Simulation summary

gas-phase dissociative ionization e⁻ + CoCp(PH3) → CoCp + PH3⁺ + 2 e⁻
functional: PBE0-D3(BJ)//ωB97X-D3(BJ)
remark: not checked against measurements
thermochemical threshold energy at 0 K: 11.33 eV

gas-phase electron-impact dissociative ionization IrH(CO)4 + e⁻ → H⁺ + Ir(CO)4 + 2e⁻
functional: r²SCAN-D4//ωB97X-D3(BJ)
remark: not checked against measurements
thermochemical threshold energy at 0 K: 16.63 eV

gas-phase ion-pair dissociation e⁻ + RhF(CO)2 → Rh(CO)2⁺ + F⁻ + e⁻
functional: PBE0-D3(BJ)//ωB97X-D3(BJ)
remark: not checked against measurements; a ground state's spin is unsure
thermochemical threshold energy at 0 K: 8.94 eV

the gas-phase dissociative ionization e⁻ + In(SiH3)2 → In(SiH3) + SiH3⁺ + 2 e⁻
functional: ωB97M-V//ωB97X-D3(BJ)
remark: not checked against measurements
thermochemical threshold energy at 0 K: 9.27 eV

gas-phase dissociative ionization e⁻ + VO(OiPr) → VO + OiPr⁺ (rearranged) + 2 e⁻
functional: B2GP-PLYP-D3(BJ)//ωB97X-D3(BJ)
remark: not checked against measurements
thermochemical threshold energy at 0 K: 9.67 eV

the gas-phase dissociative electron attachment e⁻ + SeMe(iPr) → SeMe + iPr⁻
functional: B2GP-PLYP-D3(BJ)//ωB97X-D3(BJ)
remark: not checked against measurements
thermochemical threshold energy at 0 K: 2.81 eV

the gas-phase dissociative ionization e⁻ + NF2Br → NF2 + Br⁺ + 2 e⁻
functional: PBE0-D3(BJ)//ωB97X-D3(BJ)
remark: not checked against measurements
thermochemical threshold energy at 0 K: 12.70 eV

the gas-phase dissociative electron attachment e⁻ + RuI2 → RuI + I⁻
functional: CCSD(T)//ωB97X-D3(BJ)
remark: not checked against measurements
thermochemical threshold energy at 0 K: -0.20 eV

the gas-phase dissociative electron attachment e⁻ + SnCl2(NHMe2) → SnCl2⁻ + HNMe2
functional: ωB97M-V//ωB97X-D3(BJ)
remark: not checked against measurements
thermochemical threshold energy at 0 K: -0.44 eV

the gas-phase dissociative ionization e⁻ + MoFCl2 → MoCl2⁺ + F + 2 e⁻
functional: r²SCAN-D4//ωB97X-D3(BJ)
remark: not checked against measurements
thermochemical threshold energy at 0 K: 13.82 eV

Cl⁻ production by DEA to gas-phase AlCl(OH2) with Al(OH2) as the neutral fragment
functional: ωB97M-V//ωB97X-D3(BJ)
remark: not checked against measurements; a structure keeps a stray imaginary mode
thermochemical threshold energy at 0 K: 1.72 eV

gas-phase ion-pair dissociation e⁻ + ZnCl2(NH3) → ZnCl(NH3)⁺ + Cl⁻ + e⁻
functional: B2GP-PLYP-D3(BJ)//ωB97X-D3(BJ)
remark: not checked against measurements
thermochemical threshold energy at 0 K: 7.17 eV

gas-phase dissociative electron attachment e⁻ + TiCpH3 → TiCpH2 + H⁻
functional: B2GP-PLYP-D3(BJ)//ωB97X-D3(BJ)
remark: not checked against measurements
thermochemical threshold energy at 0 K: 1.89 eV

reaction CHF=CH(g) + e⁻ → C2HF(g) + H⁺(g) + 2e⁻, parent molecule: 2-fluorovinyl radical
functional: ωB97M-V//ωB97X-D3(BJ)
remark: not checked against measurements
thermochemical threshold energy at 0 K: 15.50 eV

gas-phase dissociative electron attachment e⁻ + SnH2(OMe) → SnH2 + OCH3⁻
functional: PBE0-D3(BJ)//ωB97X-D3(BJ)
remark: not checked against measurements
thermochemical threshold energy at 0 K: 0.72 eV

the gas-phase dissociative electron attachment e⁻ + RuCl(CO)3 → Ru(CO)3 + Cl⁻
functional: ωB97M-V//ωB97X-D3(BJ)
remark: not checked against measurements
thermochemical threshold energy at 0 K: 0.08 eV

the gas-phase ion-pair formation e⁻ + CF3CH2CH3 → CH3CHCF3⁺ + H⁻ + e⁻, parent molecule: 1,1,1-trifluoropropane
functional: PBE0-D3(BJ)//ωB97X-D3(BJ)
remark: not checked against measurements
thermochemical threshold energy at 0 K: 12.42 eV

electron-impact cracking of VOBr2 gas to VOBr⁺ + Br + 2e⁻
functional: ωB97M-V//ωB97X-D3(BJ)
remark: not checked against measurements
thermochemical threshold energy at 0 K: 11.97 eV

the gas-phase dissociative ionization e⁻ + Al(acac) → Al + acac⁺ (rearranged) + 2 e⁻, acac: acetylacetonato
functional: PBE0-D3(BJ)//ωB97X-D3(BJ)
remark: not checked against measurements
thermochemical threshold energy at 0 K: 13.42 eV

O⁻ production by DEA to gas-phase CrO2Br2 with CrOBr2 as the neutral fragment
functional: B2GP-PLYP-D3(BJ)//ωB97X-D3(BJ)
remark: not checked against measurements; the double hybrid and the other functionals disagree; spin-contaminated
thermochemical threshold energy at 0 K: 4.68 eV

Cl⁻ production by DEA to gas-phase ZnCl2(NH3) with ZnCl(NH3) as the neutral fragment
functional: CCSD(T)//ωB97X-D3(BJ)
remark: not checked against measurements
thermochemical threshold energy at 0 K: 1.19 eV

the gas-phase dissociative ionization e⁻ + EtCpH → C7H9 (SMILES C[CH]C1=CC=CC1) + H⁺ + 2 e⁻, parent molecule: 1-ethylcyclopentadiene
functional: r²SCAN-D4//ωB97X-D3(BJ)
thermochemical threshold energy at 0 K: 16.62 eV

gas-phase dissociative ionization e⁻ + Hf(MeCp)2Me(OMe) → Hf(MeCp)Me(OMe) + MeCp⁺ + 2 e⁻
functional: ωB97M-V//ωB97X-D3(BJ)
remark: not checked against measurements; a ground state's spin is unsure
thermochemical threshold energy at 0 K: 12.14 eV

the gas-phase dissociative electron attachment e⁻ + GaH2(OEt) → GaH2⁻ + OEt
functional: ωB97M-V//ωB97X-D3(BJ)
remark: not checked against measurements; a structure keeps a stray imaginary mode
thermochemical threshold energy at 0 K: 2.75 eV